DFT results

crystal & space group & method & result \\
\hline
Pd$_2$RbSe$_3$ & No. 166 & DFT-HSE06 & calculated lowest direct bandgap 1.31 eV; calculated energy gap including spin-orbit interaction 1.15 eV; calculated smallest direct gap including spin–orbit coupling (SOC) 1.15 eV \\
MnFeS2 & P-4m2 & r²SCAN+rVV10 & calculated lowest direct bandgap 0.28 eV \\
BaB$_2$S$_6$ & No. 64 & DFT-HSE06 & calculated lowest direct bandgap 3.66 eV; calculated energy gap including spin-orbit interaction 3.60 eV \\
BiCaF$_5$ & No. 14 & DFT-r2SCAN & calculated lowest direct bandgap 5.06 eV; calculated energy gap including spin-orbit interaction 4.47 eV \\
NiNa$_4$SeO$_6$ & No. 5 & DFT-HSE06 & calculated lowest direct bandgap 3.33 eV \\
Li$_4$Mn$_3$VP$_4$O$_{16}$ & No. 6 & r²SCAN+U & calculated lowest direct bandgap 2.89 eV \\
HfMnSr$_2$S$_5$ & No. 36 & DFT-HSE06 & calculated lowest direct bandgap 2.03 eV; calculated energy gap including spin-orbit interaction 1.94 eV \\
TiMn$_3$Ca$_2$Sr$_2$O$_{12}$ & No. 6 & r²SCAN+U & calculated lowest direct bandgap 1.07 eV \\
Ba$_8$As$_5$I & No. 82 & DFT-HSE06 & calculated lowest direct bandgap 1.67 eV; calculated energy gap including spin-orbit interaction 1.60 eV; calculated smallest direct gap including spin–orbit coupling (SOC) 1.60 eV \\
Fr3RbNa2Bi2 & P3m1 & DFT-HSE06 & calculated lowest direct bandgap 0.29 eV; calculated energy gap including spin-orbit interaction 0.00 eV \\
Cs2Zr(IO3)6 & R-3 & DFT-HSE06 & calculated lowest direct bandgap 4.97 eV; calculated energy gap including spin-orbit interaction 4.71 eV; calculated smallest direct gap including spin–orbit coupling (SOC) 4.85 eV \\
UK$_3$S$_4$ & No. 13 & DFT-HSE06 & calculated lowest direct bandgap 2.68 eV \\